Calculated properties

DFT (r2SCAN) predicts that NaCuO2 (P4/mmm) has a mean density of states in a window of roughly ±0.2 eV centred on E_F of 0.672 states/eV per atom, an average v_F of 2.803 10⁵ m/s and a ΔE relative to Cmcm of 236.7 meV atom⁻¹.

revTPSS predicts that CuLaRbO₃ (Imm2, #44) (at 6 GPa) has a mean density of states in a window of roughly ±0.2 eV centred on E_F of 0.144 states/eV per atom.

DFT-PBE gives Pt6PbSb (P4/mmm) (+1.5% uniaxial strain along [110]) a mean density of states in a window of roughly ±0.2 eV centred on E_F of 0.527 states/eV per atom, an E_strain of 0.915 meV atom⁻¹ and a stress along the uniaxial loading direction (positive for tension) of 0.858 GPa.

DFT (r2SCAN) predicts that PtAg (P-6m2) (+0.75% uniaxial strain along [0001]) has a mean density of states in a window of roughly ±0.2 eV centred on E_F of 0.376 states/eV per atom, an average v_F of 9.172 10⁵ m/s, an E_strain of 0.481 meV atom⁻¹ and a stress along the uniaxial loading direction (positive for tension) of 1.483 GPa.

DFT-PBE gives RuZrSi (P-62m, #189) (-3% biaxial strain in the (0001) plane) a mean density of states in a window of roughly ±0.2 eV centred on E_F of 0.474 states/eV per atom, an E_strain of 27.97 meV atom⁻¹ and a half-trace of the in-plane stress tensor (compression negative) of -9.130 GPa.

DFT (r2SCAN) gives PdO₂ (palladium(IV) oxide) (P4₂/mnm, #136) a mean density of states in a window of roughly ±0.2 eV centred on E_F of 0.598 states/eV per atom.

DFT (LDA) predicts that MoW (Cmmm, #65) (+1% uniaxial strain along [001]) has a mean density of states in a window of roughly ±0.2 eV centred on E_F of 0.538 states/eV per atom and an average v_F of 8.049 10⁵ m/s.

DFT (r2SCAN) gives PbMg₂Ca (P4/mmm, #123) (on the lattice of SrMg2Pb) a mean density of states in a window of roughly ±0.2 eV centred on E_F of 0.474 states/eV per atom and an average v_F of 7.197 10⁵ m/s.

DFT-PBE predicts that Fe2RuPd2Ni3 (Pmm2) (+0.75% biaxial strain in the (010) plane) has a mean density of states in a window of roughly ±0.2 eV centred on E_F of 1.077 states/eV per atom, a spin polarization near the Fermi level of -13.65 %, a largest single-site spin moment (m_max) of 3.063 μB, an E_strain of 0.963 meV atom⁻¹ and a half-trace of the in-plane stress tensor (compression negative) of 1.827 GPa.

DFT-PBE gives Co7GeSi (P3m1) a mean density of states in a window of roughly ±0.2 eV centred on E_F of 1.121 states/eV per atom, a spin polarization near the Fermi level of -59.29 % and a largest single-site spin moment (m_max) of 1.550 μB.

DFT (LDA) predicts that PbCu₂P₂Cl₂ (Fmm2, #42) has a mean density of states in a window of roughly ±0.2 eV centred on E_F of 0.423 states/eV per atom.

DFT (r2SCAN) gives Mo₂HfSi₆ (C222, #21) (remark: doubtful: the average over energy may be far from the value at the Fermi level itself, and can even change the other way) a mean density of states in a window of roughly ±0.2 eV centred on E_F of 0.226 states/eV per atom.

DFT-PBEsol gives Re₂TiTa (P2/m, #10) (-0.5% biaxial strain in the (001) plane) a mean density of states in a window of roughly ±0.2 eV centred on E_F of 0.511 states/eV per atom, an E_strain of 1.020 meV atom⁻¹ and a half-trace of the in-plane stress tensor (compression negative) of -2.217 GPa.

DFT (LDA) gives PbTa₄C₄Sn (P3m1, #156) a mean density of states in a window of roughly ±0.2 eV centred on E_F of 0.233 states/eV per atom.

PW91 predicts that Ti4MoCN4 (R3m) has a mean density of states in a window of roughly ±0.2 eV centred on E_F of 0.431 states/eV per atom.

DFT-PBEsol gives Mo₃C₂ (P6₃/mmc, #194) a mean density of states in a window of roughly ±0.2 eV centred on E_F of 0.582 states/eV per atom.

DFT (r2SCAN) gives MnP-type NiSi (Pnma) a mean density of states in a window of roughly ±0.2 eV centred on E_F of 0.264 states/eV per atom and a T_m of 1276 K. Experiment gives it a melting point of 992 °C, or 1265 K (congruent).

DFT (r2SCAN) gives TiSnS4 (Cmmm) (remark: doubtful) a mean density of states in a window of roughly ±0.2 eV centred on E_F of 0.080 states/eV per atom.

DFT (r2SCAN) predicts that Sn₂Ag₅Hf (Pmm2, #25) (-1% biaxial strain in the (100) plane) has a mean density of states in a window of roughly ±0.2 eV centred on E_F of 0.393 states/eV per atom, an E_strain of 1.930 meV atom⁻¹ and a half-trace of the in-plane stress tensor (compression negative) of -1.464 GPa.

DFT (r2SCAN) gives NiPt₂Co₂Fe₅ (P4/mmm, #123) (-1% uniaxial strain along [110]) a mean density of states in a window of roughly ±0.2 eV centred on E_F of 0.599 states/eV per atom, a spin polarization near the Fermi level of -56.59 % and a largest single-site spin moment (m_max) of 3.068 μB.

DFT (LDA) predicts that Tl₂Ni₃CrSe₄ (P-4m2, #115) has a mean density of states in a window of roughly ±0.2 eV centred on E_F of 0.955 states/eV per atom, a spin polarization near the Fermi level of 37.40 % and a largest single-site spin moment (m_max) of 2.821 μB.

optB86b-vdW predicts that Ti₃TaSi₄ (Pmmm, #47) (+4.5% biaxial strain in the (001) plane) has a mean density of states in a window of roughly ±0.2 eV centred on E_F of 0.607 states/eV per atom, an E_strain of 24.13 meV atom⁻¹ and a half-trace of the in-plane stress tensor (compression negative) of 5.920 GPa.

DFT-PBEsol gives hexagonal close-packed lutecium (-2.25% uniaxial strain along [0001]) a mean density of states in a window of roughly ±0.2 eV centred on E_F of 1.638 states/eV per atom and an average v_F of 3.156 10⁵ m/s.

RPBE predicts that Mo₂W (C2/m, #12) (-2% biaxial strain in the (001) plane) has a mean density of states in a window of roughly ±0.2 eV centred on E_F of 0.532 states/eV per atom.

PBE+D3(BJ) gives WPtS4 (P2/m) a mean density of states in a window of roughly ±0.2 eV centred on E_F of 0.463 states/eV per atom.

DFT (LDA) gives AgCo (P-6m2, #187) (-2.4% uniaxial strain along [11-20]) a mean density of states in a window of roughly ±0.2 eV centred on E_F of 1.321 states/eV per atom, an average v_F of 2.619 10⁵ m/s, a spin polarization near the Fermi level of -76.17 %, a largest single-site spin moment (m_max) of 1.623 μB, an E_strain of 4.671 meV atom⁻¹ and a stress along the uniaxial loading direction (positive for tension) of -5.104 GPa.

DFT (r2SCAN) predicts that MnP-type PdGe (Pnma) has a mean density of states in a window of roughly ±0.2 eV centred on E_F of 0.240 states/eV per atom.

DFT-PBEsol predicts that TaHf₂S₃Se₃ (P3m1, #156) has a mean density of states in a window of roughly ±0.2 eV centred on E_F of 0.280 states/eV per atom.

LAK gives Al₄Ni₃ (R-3m, #166) (+6.75% shear strain between [0001] and [1-100]) a mean density of states in a window of roughly ±0.2 eV centred on E_F of 0.540 states/eV per atom, an E_strain of 12.79 meV atom⁻¹ and a shear component of the stress tensor of 4.782 GPa.

SCAN predicts that hexagonal dicobalt germanide has a mean density of states in a window of roughly ±0.2 eV centred on E_F of 0.863 states/eV per atom.

DFT-PBE gives bcc elemental tantalum (at 10 GPa) a mean density of states in a window of roughly ±0.2 eV centred on E_F of 1.281 states/eV per atom, an average v_F of 6.245 10⁵ m/s, a direction-averaged Drude plasma frequency of 9.222 eV and a product of resistivity and electron mean free path, averaged over directions of 4.072 10⁻¹⁶ Ω m². Measurements on Ta (Im-3m) at ambient pressure find a plasma energy of 6.2 eV.

vdW-DF2 gives CdNiMn₂ (P4/mmm, #123) (on the lattice of Mn2NiAg) a mean density of states in a window of roughly ±0.2 eV centred on E_F of 0.874 states/eV per atom, an average v_F of 3.141 10⁵ m/s, a spin polarization near the Fermi level of -63.19 % and a largest single-site spin moment (m_max) of 3.514 μB.